Task: estimate the hybrid DFT (HSE06) result for CdAl$_3$SiP$_5$ (space group P2$_1$).
Answer: computed least direct gap 2.57 eV and computed band gap with spin-orbit coupling 2.53 eV

Task: estimate the r2SCAN+rVV10 result for the (133) surface of RbLa4InTe4 (space group C2/m).
Answer: work function 3.29 eV

Q: What does DFT (r2SCAN) give for KRh8Sb5 (space group P4/mmm)?
A: The net magnetic moment is 0.00 μB/atom.

Q: What does r2SCAN+rVV10 give for NaLi$_3$TiTeSe$_3$ (space group Pnma)?
A: The density is 3.42 g/cm³, the energy above competing phases is 34 meV/atom and the cohesive energy is 3.66 eV/atom.

Q: What does hybrid DFT (HSE06) give for HfZr2N4 (space group Cmcm)?
A: The net magnetic moment is 0.00 μB/atom.

Task: estimate the r2SCAN+rVV10 result for TlNdS$_2$ (space group R-3m).
Answer: shear modulus 27 GPa and Young's modulus 68 GPa

Q: What does G0W0 with spin-orbit coupling give for SbAsPCl13 (space group Cmc21)?
A: The computed band gap is 4.51 eV.

Q: What does DFT (r2SCAN) give for Hf$_2$Nb$_3$AlGeSi$_2$ (space group Pnma)?
A: The bulk modulus is 170 GPa.

Task: estimate the r2SCAN+rVV10 result for Ba$_{12}$MoSn$_4$P$_{10}$Cl (space group P1).
Answer: largest atomic moment 2.86 μB, magnetisation 0.00 T and lead of parallel spins over the best other order -2 meV per magnetic atom

Q: What does DFT (r2SCAN) give for La$_6$Pd$_{16}$Al$_7$ (space group Fm-3m) (remark: the magnetic order is undecided)?
A: The net magnetic moment is 0.04 μB/atom.

Task: estimate the hybrid DFT (HSE06) result for TiGa$_{23}$Al$_8$Sb$_{32}$ (space group Cmm2).
Answer: computed band gap 1.17 eV

Task: estimate the DFT (r2SCAN) result for KNa$_{11}$Rh$_6$F$_{36}$ (space group P1).
Answer: volume 13.1 Å³/atom

Q: What does DFT (r2SCAN) give for the (10-12) surface of TlSnSbO$_6$ (space group P312)?
A: The surface energy is 1.11 J/m2.

Q: What does hybrid DFT (HSE06) give for BaSr$_2$(O$_2$)$_3$ (space group P-1)?
A: The computed band gap is 4.54 eV.

Task: estimate the DFT (r2SCAN) result for BaRu6O12 (space group P4/n).
Answer: bulk modulus 151 GPa

Q: What does r2SCAN+rVV10 give for the (11-22) surface of ArHgXe34 (space group P-6m2)?
A: The surface energy is 0.07 J/m2.

Task: estimate the DFT (r2SCAN) result for Sc$_{17}$Co$_{15}$ (space group Fm-3m).
Answer: bulk modulus 93 GPa

Q: What does DFT (r2SCAN) give for ZrGe$_2$Si (space group Cmcm)?
A: The net magnetic moment is 0.00 μB/atom.

Task: estimate the r2SCAN+U result for NdCuO$_3$ (space group R-3c) (remark: 4f moments left out).
Answer: largest atomic moment 0.81 μB, magnetisation 0.00 T and lead of parallel spins over the best other order -202 meV per magnetic atom

Q: What does DFT (LDA) give for Ca7Pt3 (space group P63mc)?
A: The bulk modulus is 42 GPa.

Q: What does DFT (r2SCAN) give for Ta$_2$Te$_3$ (space group R-3m)?
A: The bulk modulus is 30 GPa.

Task: estimate the evGW0 from r2SCAN result for Ga$_5$SbAs$_4$ (space group I-4).
Answer: least direct gap by evGW0 1.40 eV

Q: What does hybrid DFT (HSE06) give for Hg$_3$Sb$_4$Te$_4$F$_{28}$ (space group P-1)?
A: The computed least direct gap is 1.91 eV and the computed band gap with spin-orbit coupling is 0.45 eV.

Q: What does DFT (r2SCAN) give for LiVO$_3$ (space group Pnma)?
A: The bulk modulus is 57 GPa.